First-principles data

## Au3CsO2 [P-3m1]
DFT-PBE results
remark: doubtful
calculated smallest valence-to-conduction band gap at the same k-point: 1.998 eV

## BiGaO6Sc2 [Cm]
HSEsol results
calculated energy gap: 3.10 eV